First-principles data

optB88-vdW run on cubic rubidium tetrahydridoborate in F-43m finished: formation energy = -0.5 eV per atom [observed: RbBH4 (Fm-3m): formation enthalpy = -56.6 kcal/mol, or -0.409 eV/atom (298 K)]
r2SCAN0 run on Ir3La in R-3m finished: formation energy = -0.7 eV per atom
r2SCANh run on ZnBr2 (zinc(II) bromide) in I41/acd finished: formation energy = -1.1 eV per atom [observed: formation enthalpy = -328.7 kJ/mol (298 K)]
LAK run on Cr2(SO4)3 (chromic sulphate) in R-3 finished: formation energy = -1.8 eV per atom [observed: formation enthalpy = -695.7 kcal/mol (298 K)]